Simulation summary

single Cu-for-Si substitution 2.6 Å under the mixed Si–Ti termination of Ti$_{5}$Si$_{3}$(0001) by rev-vdW-DF2 → z(Cu) − z(top atoms of clean surface) -2.59 Å, deviation of the copper atom from the regular lattice position 0.07 Å, shortest Cu–Ti distance 2.50 Å, shortest Cu–Si distance 2.93 Å, Bader charge on Cu -1.33 e, greatest distance moved by a host atom 0.14 Å